DFT results

yttrium oxyiodide [No. 129] | r2SCAN with spin-orbit coupling | spin splitting at the top of the valence band with the r2SCAN meta-GGA 0.000 meV | αR (VBM, r2SCAN) 0.00 eV Å | conduction-band-edge spin splitting calculated with r²SCAN 0.000 meV | Rashba parameter at the conduction band minimum (r2SCAN) 0.00 eV Å | r2SCAN VBM valley splitting 0.000 meV